When tetragonal FePtGa2 (P4/mmm) is calculated with PBEsol+DMFT, the largest paramagnetic-state d-shell local moment at long times is 0.671 μ_B, the highest instantaneous on-site magnetic moment of the d electrons is 1.833 μ_B and the quasiparticle mass enhancement 1/Z is 2.019.
When orthorhombic Ta3W2Co (Cmmm) (on the lattice of Ta3W2Mo) is calculated with GGA-PBEsol, the average DOS within approximately ±0.4 eV of the Fermi level is 0.783 states/eV per atom, the spin polarisation in the vicinity of the Fermi level is 10.01 % and the maximum local spin moment is 0.992 μ_B.